formula	symmetry	system	theory	remark	result
α-Al2O3	R-3c	As on Al's site, charge -3, spin 1/2, about C1 symmetry, nucleus: O with 3 Al at 1.77 to 1.91 Å and 1 As at 2.01 Å, 2.01 Å from the atom with the most spin	DD-PBE0 on HSE06 geometries	this charge is never the stable one	isotropic ¹⁷O hyperfine coupling a -26.8 MHz; axial ¹⁷O hyperfine coupling b (A∥ = a + 2b) -7.96 MHz; quadrupole coupling eQVzz/h of ¹⁷O -1.87 MHz; net spin on the atom (in its Voronoi cell) 0.054 electrons
monoclinic hafnium oxide	-	scandium dopant on a hafnium site, charge 0, spin 1/2, about C1 symmetry, nucleus: O with 3 Hf at 2.04 to 2.19 Å, 2.7 Å from the atom with the most spin	r2SCAN on HSE06 geometries	a lower, rearranged state exists; in a test radical the isotropic part was over 25% off the all-electron value	isotropic ¹⁷O hyperfine coupling a -13.7 MHz; axial ¹⁷O hyperfine coupling b (A∥ = a + 2b) -12.1 MHz
α-quartz silica	-	pair made of an aluminum dopant on a silicon site and a fluorine dopant on an oxygen site, charge -1, spin 1/2, about C1 symmetry, nucleus: O with 1 Si at 1.58 Å and 1 Al at 1.73 Å, 3.31 Å from the atom with the most spin	DFT-HSE06	this charge is never the stable one	isotropic ¹⁷O hyperfine coupling a -42.7 MHz; axial ¹⁷O hyperfine coupling b (A∥ = a + 2b) -2.81 MHz; quadrupole coupling eQVzz/h of ¹⁷O -4.09 MHz; field-gradient asymmetry η 0.14; net spin on the atom (in its Voronoi cell) 0.040 electrons; net s spin on the atom (in its PAW sphere) 0.005 electrons